compound, system, theory, remark, result
bare W(110), "reaction Hf(MeCp)2Me(OMe) → Hf(MeCp)2(OMe)* + Me* (Hf(MeCp)2Me(OMe) = methoxo(methyl)bis(methylcyclopentadienyl)hafnium) at a full inhibitor layer of butanethiol (bound by BuSH → C4H9S* + ½ H2; 6.1 per nm²), less one molecule per cell,, 1.48 nm² cell", r2SCAN+rVV10, "not checked against measurements; from a constrained structure, not a true saddle; the reference layer relaxed to a lower form", "transition-state energy (relative to the separated reactants) 5.28 eV; activation barrier (from the adsorbed state) 6.00 eV; shift of the transition-state energy by the inhibitor (inhibited less uninhibited surface, each at its best site) 8.37 eV"
amorphous SiO2 surface with an OH density of 4.1 nm⁻², "reaction O-[C3H9Si]* + Mo(MeCp)(CO)2(NO) → O-Mo(CO)2(NO)* + [C3H9Si]MeCp (Mo(MeCp)(CO)2(NO) = dicarbonyl(methylcyclopentadienyl)(nitrosyl)molybdenum) at a full inhibitor layer of (dimethylamino)trimethylsilane (bound by SiMe3(NMe2) + H* → SiC3H9* + C2H7N; 2.8 per nm²), less one molecule per cell,, 1.45 nm² cell", rev-vdW-DF2//r2SCAN+rVV10, not checked against measurements; a higher saddle may lie on the way; an unconfirmed saddle; one patch of a glass that a learned potential made; the slab has a lower form, transition-state energy (relative to the separated reactants) 3.11 eV; activation barrier (from the adsorbed state) 3.77 eV